| formula | case | functional | remark | breaking Si-Cl bond distance at the TS [Å] | TS imaginary mode frequency with a frozen slab (absolute value) [cm-1] | net QTAIM charge on the adsorbate in the transition state [e] | ΔZPE‡ (forward) [eV] |
|---|---|---|---|---|---|---|---|
| reaction SiCl4* → SiCl3* + Cl* on Si-terminated PtSi(011) (axes b < a < c) precovered with 3.8 CH2CHCH2 per nm² | supercell area of 1.58 nm² | rev-vdW-DF2 | the barrier may be too high, as the path starts above the reactants' lowest state; the barrier may be too low, as DFT didn't follow the whole path | 2.79 | 25 | -0.82 | -0.05 |
| elementary step Si2Cl6* → SiCl2SiCl3* + Cl* on Mo3Si(110) (Si termination) with CO pre-adsorbed at 3.0 per nm² | supercell area of 1.35 nm² | rev-vdW-DF2 | DFT didn't follow the whole path | 2.14 | 36 | -0.26 | -0.02 |
| elementary step SiHCl* → SiH* + Cl* at the Co/Si-terminated (110) surface of CoSi2 | - | rev-vdW-DF2 | - | 2.60 | 110 | -0.25 | -0.03 |
| cyclo[C(CH3)(SiCl3)CHCHCHCH]* → cyclo[C(CH3)(SiCl2)CHCHCHCH]* + Cl* on the Si-terminated HfSi(210) surface (b < c < a setting) | - | rev-vdW-DF2 | - | 2.71 | 106 | -1.53 | -0.04 |